{"formula": "Al2In2PAs3", "sg": "R3m", "case": "[1-100], [11-20] shear strain component = +3.38%", "xc": "HISS", "remark": "without LO-TO splitting", "top zone-centre optical mode [cm^-1]": 387}